Task: estimate the GGA-PBE result for Zn2CdMgO4 (Amm2, no. 38) (-1.2% biaxial strain in the (001) plane).
Answer: electron band mass 0.18 m_0